DFT results

According to HISS, the H interstitial paired with a native O interstitial in alpha-quartz silicon dioxide (μ_tot(q = +1) = 0 μB, μ_tot(q = 0) = 1 μB, q = 0 in a metastable atomic configuration) (remark: a lower electronic state was found; one vibration describes it poorly; such values missed their lab check) has a Huang Rhys factor (charge +1, from the geometry of charge 0) of 45, an effective phonon energy (charge +1, along the +1/0 configuration coordinate) of 83 meV, a Huang Rhys factor (charge 0, from the geometry of charge +1) of 110 and an effective phonon energy (charge 0, along the +1/0 configuration coordinate) of 52 meV.
At the DD-r2SCAN level, a Rh atom occupying a Zr lattice site in monoclinic zirconium dioxide (P21/c) (μ_tot(q = -4) = 1 μB, μ_tot(q = -5) = 0 μB, q = -5 in a metastable atomic configuration) (remark: one charge is never the lowest (negative U); it has rearranged away from the named sites; a lower electronic state was found; one vibration describes it poorly; such values missed their lab check) shows a Huang Rhys factor (charge -4, from the geometry of charge -5) of 74, an effective phonon energy (charge -4, along the -4/-5 configuration coordinate) of 16 meV, a Huang Rhys factor (charge -5, from the geometry of charge -4) of 80 and an effective phonon energy (charge -5, along the -4/-5 configuration coordinate) of 20 meV.
At the r²SCAN level, the Cu interstitial in monoclinic hafnia (P21/c) (total magnetic moment 1 μB for q = +2 and 0 μB for q = +1) (remark: one vibration describes it poorly; such values missed their lab check) shows a Huang Rhys factor (charge +2, from the geometry of charge +1) of 71, an effective phonon energy (charge +2, along the +2/+1 configuration coordinate) of 21 meV, a Huang Rhys factor (charge +1, from the geometry of charge +2) of 67, an effective phonon energy (charge +1, along the +2/+1 configuration coordinate) of 17 meV and an emission width at 0 K (electron capture at charge +2) of 0.39 eV.
At the HSE level, a S atom occupying an O lattice site in IGZO (P2/m) (ordered-cation cell, O site, neighbours 2 Ga + 2 Zn, d_avg = 2.03 Å, M = 0 μB (q = +2), M = 1 μB (q = +1), metastable at q = +2) (remark: one charge is never the lowest (negative U); a lower electronic state was found; one vibration describes it poorly; from an extrapolated curve; such values missed their lab check) shows a Huang Rhys factor (charge +1, from the geometry of charge +2) of 140.